At the r²SCAN level, an O atom (bonded to 3 In and 2 Zn; to 3 In and 1 Zn without the defect; 3.66 Å from the defect) at interstitial H (charge +1; as a hydroxyl; nearest metals Zn at 2.5 Å, Zn at 2.5 Å, Zn at 2.5 Å, In at 2.7 Å and In at 2.8 Å) in amorphous In-Zn oxide (In:Zn = 1:1) (remark: not checked against measurements; a learned potential made the glass; includes a lasting rearrangement of the glass; without the cell's charged background, about 0.2 eV higher per unit of positive charge; with the core hole its sign may differ) shows an initial-state O 1s binding-energy shift (relative to its element's mean in the defect-free film) of 0.28 eV and an initial-state O 1s binding-energy shift (relative to the same atom without the defect) of 0.42 eV.
At the r²SCAN level, Li$_{\mathrm{Ga}}$–B$_{\mathrm{Ga}}$ in wurtzite GaN [#186] (charge -2, C1 symmetry, local vibrational mode: the 4th highest of 8 found about its light atoms, mostly of atoms other than the defect's B, in a phonon gap) (remark: further local modes may be missing) shows a share of the mode's kinetic energy (on an N 1.69 Å from the defect's B) of 0.24, a share of the mode's kinetic energy (on an N 1.70 Å from the defect's B) of 0.15, a share of the mode's kinetic energy (on a nearby Li) of 0.11, a share of the mode's kinetic energy (on a nearby N) of 0.10, a share of the mode's kinetic energy (on an N 1.55 Å from the defect's B) of 0.08 and a share of the mode's kinetic energy (on the defect's B) of 0.08.
At the r²SCAN+rVV10 on rev-vdW-DF2 geometries level, an ordered monolayer of the silanetriol C4H12O3Si (O-H* + R-Si(OH)3 → O-Si(OH)2R* + H2O, R = butyl) on α-quartz SiO2(10-10) with 7.6 vicinal silanols per nm² (3.82 molecules/nm², 1 per cell) (remark: not checked against measurements; the silanes aren't cross-linked) shows a reaction energy per molecule (from the uncoated surface and the gas, negative if favourable) of -0.90 eV.
At the rev-vdW-DF2 level, an ordered monolayer of the amine C12H27N (R-NH2 → RNH2*, R = dodecyl) on pristine (100) face of TiC (4.29 molecules/nm², 2 per cell) shows a number of gauche bonds in the tails of 0 per cell, a mean number of bonds to the surface of 1 per molecule and a mean bond length from the molecule's N to the surface's Ti of 2.36 Å.